| formula | symmetry | case | functional | remark | result | experiment |
|---|---|---|---|---|---|---|
| monoclinic C₈H₁₈N₂O₄ | #12 | - | r2SCAN+D3(BJ) | - | lowest zone-centre optic mode frequency (negative when imaginary) -84.96 cm⁻¹ | - |
| trigonal MoS₈Sn₂W | #156 | -1.5% uniaxial strain along [1-100] | rev-vdW-DF2 | doubtful: the cells may differ in a second way, such as a distortion that only some of them made, so their differences needn't come from the stated change | unit cell dimension c 24.38 angstrom; density 5.372 g cm⁻³; mean nearest-neighbour (NN) spacing 2.463 angstrom; mean transverse normal strain 0.449 % | - |
| NdAuAl | P-62m | on the lattice of NdCuAl | r²SCAN | - | magnetic moment 1.10 μB/atom | - |
| monoclinic Ga₂O₆Sn₇ | #12 | - | PET-OMat-S (machine-learned potential) | - | K_0 48 GPa | - |
| La2GeBr2 | R-3m | on the lattice of La2SnBr2 | DD-r2SCANH | - | calculated band gap 1.35 eV | - |
| BaMg2AgSi | I4mm | +3% biaxial strain in the (001) plane | r²SCAN | - | a-axis lattice constant 4.714 angstrom; unit cell dimension c 11.66 angstrom; density 4.126 g cm⁻³; mean nearest-neighbour (NN) spacing 2.881 angstrom; minimum first-shell distance around Mg 2.801 angstrom; distance from magnesium to the furthest atom in its first coordination sphere 2.906 angstrom | - |
| tetragonal MnMoVW | #131 | +0.5% uniaxial strain along [001] | r²SCAN | - | mean atomic volume 13.9 Å3/atom | - |
| LiCdInTe2Se | P1 | P1 order with 50% unlike pairs | r²SCAN | - | calculated band gap 1.09 eV | - |
| monoclinic In₂S₃Se₃Zr₂ | #6 | +1% biaxial strain in the (001) plane | PET-OMat-S (machine-learned potential) | - | strain energy per atom 0.899 meV per atom; average in-plane stress (tensile positive) 0.534 GPa | - |
| triclinic Al₃GaP₄S₁₂Se₄ | #1 | - | HSE06 | - | E_onset (α = 10 μm⁻¹) 4.256 eV; reflectance at 589 nm 16.90 %; refractive index at a wavelength of 589 nm 2.396; optical extinction coefficient at a wavelength of 589 nm 0.000; refractive index at a wavelength of 193 nm 2.335; optical extinction coefficient at a wavelength of 193 nm 1.619 | - |
| cubic BiNaO₆SrZr | #216 | - | HSE06 | - | calculated smallest direct gap 3.254 eV | - |
| trigonal S₅Se₂TeZr₄ | #156 | at 6 GPa | rMGGAC | doubtful: the average over energy may be far from the value at the Fermi level itself, and can even change the other way | mean density of states in a window of roughly ±0.4 eV centred on E_F 0.341 states/eV per atom | - |
| B2 CoFe | #221 | - | AM05 | - | magnetic moment 2.25 μB/atom | saturation moment per atom = 2.5 μB (ordered CsCl type, 298 K, atomically ordered, approximate value) |
| triclinic C₃H₆N₈ | #2 | - | DD-RSH-CAM | - | calculated band gap 7.10 eV | - |
| monoclinic germanium tetrafluoride (GeF₄) | #15 | - | LDA | - | calculated smallest direct gap 5.644 eV | - |
| cubic MnRh₇ | #225 | - | BEEF-vdW | - | mean density of states in a window of roughly ±0.4 eV centred on E_F 1.242 states/eV per atom; maximum site-projected spin moment 3.253 μB | - |
| AgInSe2 | P42/m | +1% uniaxial strain along [100] | r²SCAN | - | strain energy per atom 0.073 meV per atom; uniaxial stress (+ tensile, − compressive) 0.093 GPa | - |
| triclinic C₁₀H₂F₄O₂Se | #2 | - | PBEsol+D3(BJ) | doubtful | hole conductivity effective mass (directional harmonic mean) 7.180 mₑ | - |
| SnO2 | Fd-3m | - | GW (G0W0 from PBE) | - | calculated smallest direct gap 3.607 eV | SnO2 (P42/mnm): band gap = 3.6 eV (bulk) |
| triclinic HgSeTe₄Zn₄ | #1 | +0.8% biaxial strain in the (001) plane | HSE06 | - | mean atomic volume 29.1 Å3/atom | - |
| Lu2TaNbO8 | P2 | - | PBEsol | - | mean atomic volume 11.7 Å3/atom | - |
| orthorhombic Co₄Ir₂MoNb | #65 | - | PBEsol | - | heat of formation -0.24 eV/atom | - |
| rhombohedral CoPd₅ | #155 | at 6 GPa | MEAM (force field) | - | mean atomic volume 13.6 Å3/atom | - |
| orthorhombic CdCs₂Se₂ | #72 | - | MS0 | doubtful: it includes the strain energy of another functional's geometry | heat of formation -1.11 eV/atom | - |
| tetragonal Al₄CoNi₂Pt | #99 | - | r²SCAN | - | K_0 183 GPa | - |
| tetragonal Co₉Ga₂Zn | #123 | - | PET-OMat-S (machine-learned potential) | - | mean atomic volume 11.6 Å3/atom | - |
| orthorhombic AgCuPdS₄ | #74 | at 6 GPa | PBEsol | doubtful: the average over energy may be far from the value at the Fermi level itself, and can even change the other way | mean density of states in a window of roughly ±0.4 eV centred on E_F 0.482 states/eV per atom | - |
| orthorhombic Al₃As₃Bi₂In₂ | #44 | on the lattice of In2Al3As3Sb2 | r²SCAN | - | mean nearest-neighbour (NN) spacing 2.568 angstrom; mean Bi-site bond distance (CN = 4) 2.742 angstrom | - |
| monoclinic Li₂PbS₂Se₂Sn | #3 | - | HSE06 | - | calculated smallest direct gap 2.812 eV | - |
| rhombohedral Al₆As₇B | #160 | +2.25% biaxial strain in the (0001) plane | HSE06 | - | calculated band gap 0.90 eV | - |
| cubic Fe₁₃Ge₃ | #221 | -0.75% uniaxial strain along [110] | CHGNet 0.3.0 (machine-learned potential) | - | mean atomic volume 11.8 Å3/atom | - |
| Mn3HgS2Se2 | R3m | - | SevenNet-0 (machine-learned potential) | - | elastic stiffness c44 10.96 GPa; isotropic Poisson ratio (VRH) 0.389; aggregate compressional wave velocity V_P 3.796 km/s; transverse wave speed c_T in a polycrystalline solid 1.619 km/s; Debye temperature from elastic constants 185.1 K | - |